Calculated properties

Pb3ZrTi2O9 [P4mm], +2.4% biaxial strain in the (100) plane, other dimensions held by DFT (r2SCAN) => calculated band gap E_g 2.22 eV
ordered Ta0.5Nb0.5C [P-6, No. 174] by PET-OMat-S (machine-learned potential) => volume per atom 12.4 Å3/atom
Cd2Cu2N [P4/mmm, No. 123] by LDA (VWN) => electronic DOS in a window of about ±0.2 eV centered on the Fermi energy 0.357 states/eV per atom
Sn2ZnGeO4 [Cm, No. 8], -2.4% biaxial strain in the (100) plane by HSE06@PBE => calculated band gap E_g 1.96 eV
breithauptite (NiSb) [P63/mmc] by DFT (LDA) => electronic DOS in a window of about ±0.2 eV centered on the Fermi energy 0.563 states/eV per atom, avg. Fermi velocity v_F 5.836 10⁵ m/s
C5Ge2Si5 [Pmm2] by PET-MAD-S 1.6 (machine-learned potential) => Debye characteristic temperature from elastic data 693.5 K
NbAsP [Cm, No. 8] by DFT-PBEsol => volume per atom 16.7 Å3/atom
hexagonal gadolinium oxide [P-3m1, No. 164] by DFT-PBE => D_calc 8.329 g/cm3, mean distance to the closest neighbouring atom 2.324 angstrom, a-axis lattice constant 3.741 angstrom, c-axis length 5.963 angstrom, average distance from the Gd site to its 7 nearest neighbors 2.425 angstrom; vs experimental value: Gd2O3 (phase not stated): density = 7.41 g/cm³ (theoretical density)
Sn3P4 [P63/m] by PET-OMat-S (machine-learned potential) => c44 15.18 GPa, Poisson's ratio (Voigt–Reuss–Hill average) 0.327, v_L (polycrystal) 3.795 km s⁻¹, transverse acoustic velocity v_T in polycrystalline form 1.923 km s⁻¹, Debye characteristic temperature from elastic data 206.6 K
CuNaS [P4/nmm, No. 129], +3% biaxial strain in the (001) plane by PET-MAD-S 1.6 (machine-learned potential) (remark: without LO-TO splitting) => highest optical phonon frequency at Γ 255 cm-1
Cd2SeTe [P3m1] by PBEsol+D3 => volume per atom 29.9 Å3/atom
TiSi2O6 [C2, No. 5] by LAK => volume per atom 14.2 Å3/atom